With rev-vdW-DF2, we obtain for the elementary step CH3CHO* + O* → CH3CO* + OH* on Mo(110) (remark: not checked against measurements) a surface reaction energy ΔE, each adsorbate in its own cell of 0.55 eV.
Calculations on the reaction Ru(CH3C(CH)CHC(CH2)CH3)(EtCp)* → Ru(EtCp)* + CH3C(CH)CHC(CH2)CH3* on Ru(0001) with RPBE//rev-vdW-DF2 (remark: this method puts whole depositions too far uphill) yield a surface reaction energy ΔE, each adsorbate in its own cell of -0.49 eV.
Calculations on the reaction Rh(acac)(CO)* → Rh(acac)* + CO* on Rh(211) (acac: acetylacetonate) with RPBE//rev-vdW-DF2 (remark: this method puts whole depositions too far uphill) yield a surface reaction energy ΔE, each adsorbate in its own cell of -0.18 eV.
Calculations on the reaction [CHO2]* + Ru(EtCp)2 → EtCp* + [CHO2]Ru(EtCp) (Ru(EtCp)2 = bis(ethylcyclopentadienyl)ruthenium) at a full inhibitor layer of HCOOH (bound by HCOOH + OH* → CHO2* + H2O; 1.4 per nm²) on methylated a-SiO2 (SiOCH model) with 2.8 Si-CH3 and 1.4 OH per nm² (A = 1.45 nm² per cell) with rev-vdW-DF2//r2SCAN+rVV10 (remark: not checked against measurements; one patch of a glass that a learned potential made; the slab may have a lower form) yield a ΔE_r for forming the adsorbed products from the non-interacting reactants of 1.66 eV and an energy of the separated products relative to the separated reactants of 2.57 eV.
With rev-vdW-DF2, we obtain for the reaction CFO* → CO* + F* on Ir(211) (remark: not checked against measurements) a surface reaction energy ΔE, each adsorbate in its own cell of -1.00 eV.
Calculations on the elementary step *BCl → *B + *Cl on W(110) with r2SCAN+rVV10//rev-vdW-DF2 (remark: not checked against measurements) yield a surface reaction energy ΔE, each adsorbate in its own cell of -0.76 eV.
Calculations on CH3CH(CH3)O ligand loss from Al(CH3CH(CH3)O)Cl* to give AlCl* and CH3CH(CH3)O* on the Al-terminated (110) surface of Al3Ti with rev-vdW-DF2 (remark: this method puts whole depositions too far uphill) yield a surface reaction energy ΔE, each adsorbate in its own cell of 0.54 eV.